{"formula": "Pt2Ba3Sb4", "sg": "C2/m", "xc": "r2SCAN+rVV10", "mean Bader charge (Ba) [e]": 1.32, "mean Bader charge (Pt) [e]": -1.12, "mean Bader charge (Sb) [e]": -0.43}
{"formula": "Zn6Au5Ag", "sg": "Immm", "xc": "r2SCAN meta-GGA", "mean Bader charge (Ag) [e]": -0.10, "mean Bader charge (Au) [e]": -0.67, "mean Bader charge (Zn) [e]": 0.58}
{"formula": "BaCaPtSi3", "sg": "Fmmm", "xc": "r2SCAN meta-GGA", "mean Bader charge (Ba) [e]": 1.23, "mean Bader charge (Ca) [e]": 1.47, "mean Bader charge (Pt) [e]": -1.86, "mean Bader charge (Si) [e]": -0.28}
{"formula": "Pd13Ni3", "sg": "Amm2", "xc": "r2SCAN meta-GGA", "mean Bader charge (Ni) [e]": 0.41, "mean Bader charge (Pd) [e]": -0.10}
{"formula": "TcZnBa2O6", "sg": "Fm-3m", "xc": "r2SCAN meta-GGA", "mean Bader charge (Ba) [e]": 1.60, "mean Bader charge (Zn) [e]": 1.40, "mean Bader charge (Tc) [e]": 2.48, "mean Bader charge (O) [e]": -1.18}
{"formula": "C12H2F8N2", "sg": "P21/c", "xc": "r2SCAN+rVV10", "mean Bader charge (C) [e]": 0.50, "mean Bader charge (H) [e]": 0.16, "mean Bader charge (N) [e]": -0.47, "mean Bader charge (F) [e]": -0.67}
{"formula": "AlLu", "sg": "Pbcm", "xc": "r2SCAN meta-GGA", "mean Bader charge (Lu) [e]": 1.23, "mean Bader charge (Al) [e]": -1.23}
{"formula": "CoBaO2Cl", "sg": "Cmcm", "xc": "r2SCAN+U", "mean Bader charge (Ba) [e]": 1.64, "mean Bader charge (Co) [e]": 1.45, "mean Bader charge (O) [e]": -1.13, "mean Bader charge (Cl) [e]": -0.83}